| Crystal | Space group | Case | Method | Result | experimental value |
|---|---|---|---|---|---|
| MnS | P42/mnm | on the lattice of CdS | PBEsol+SOC | largest local magnetic moment (spin contribution) 4.415 μ_B; magnitude of the largest atomic orbital magnetic moment 0.002 μ_B | unstrained MnS (α, Fm-3m): ordered moment 5 μB (for Mn, low temperature, neutron diffraction) |
| Na₃MoO₄ | I4̄2m, no. 121 | - | TASK | largest local magnetic moment (spin contribution) 0.749 μ_B | - |